DFT results

At the r²SCAN+U level, Al1 Na1 O8 W2 (space group P2/c) shows a theoretical bandgap energy of 3.84 eV.